DFT results

We ran MS0 on AgAl₃As₂Se₂ (P4̄m2, tetragonal) and found that its electron band mass is 0.17 m_e.
When Ca3VO4 (P2/c) is calculated with HISS (remark: doubtful), the electron band mass is 0.76 m_e.
When magnesium orthogermanate (Mg₂GeO₄) (I4̄2m, tetragonal) is calculated with PBEsol, the electron band mass is 0.39 m_e.
We ran r2SCAN on Rb3KS2 (P-4m2) and found that its electron band mass is 0.36 m_e.
When ordered Mg₀.₂₅Cd₀.₅Zn₀.₂₅Se (Pm, monoclinic) is calculated with PBEsol, the electron band mass is 0.10 m_e.
When ordered K₀.₅Na₀.₅CaBr₃ (R3, rhombohedral) is calculated with LDA, the electron band mass is 0.34 m_e.
We ran r2SCAN on Ca₄N₂Se (Cmcm, orthorhombic) and found that its electron band mass is 0.41 m_e.
When SnGe5N8 (F-43m) is calculated with r2SCAN, the electron band mass is 0.18 m_e.
When YTl₂BiSe₃S (Pm, monoclinic) is calculated with r2SCAN, the electron band mass is 0.22 m_e.
We ran PBEsol on Rb₂SBr₄ (I4/mmm, tetragonal) and found that its electron band mass is 0.64 m_e.
When ZrIrSb (F-43m) is calculated with LDA, the electron band mass is 0.39 m_e.
We ran r²SCAN+rVV10 on CdPbTeO6 (P312) and found that its electron band mass is 0.22 m_e.
We ran HSE06 on ordered In₀.₂₅Ga₀.₅Al₀.₂₅Sb (P3m1, trigonal) and found that its electron band mass is 0.09 m_e.
When ordered Mg₀.₂₅Hg₀.₇₅S (P4̄3m, cubic) is calculated with LDA (remark: doubtful: the gap is so narrow that the bands may be inverted), the electron band mass is 0.04 m_e.
When Mg₅HgO₆ (magnesium mercury oxide) (Amm2, orthorhombic) is calculated with BLYP+D3(BJ), the electron band mass is 0.33 m_e.
When CsLi₂Au₃Br₆ (cesium lithium gold bromide) (C2/m, monoclinic) is calculated with PBEsol, the electron band mass is 0.33 m_e.
We ran WC on Ag2InBSe4 (I-4) and found that its electron band mass is 0.09 m_e.
When Na₂CdI₄ (sodium cadmium iodide) (I4̄2m, tetragonal) is calculated with r2SCAN, the electron band mass is 0.49 m_e.
We ran rVV10 on HfTeS4 (C2/m) (remark: doubtful) and found that its electron band mass is 0.21 m_e.
We ran AK13 on BaCaScNbO₆ (F4̄3m, cubic) and found that its electron band mass is 0.77 m_e.
When SrPbHg₂O₂S₂ (P3m1, trigonal) is calculated with r²SCAN+rVV10, the electron band mass is 0.29 m_e.
When CuLu3Sb2Te2 (P-4m2) is calculated with SOGGA (remark: doubtful), the electron band mass is 1.02 m_e.
When ordered ZnS₀.₄Te₀.₆ (I4̄m2, tetragonal) is calculated with LDA, the electron band mass is 0.11 m_e.
We ran PBEsol on RbK₂H₂F (I4/mmm, tetragonal) and found that its electron band mass is 0.85 m_e.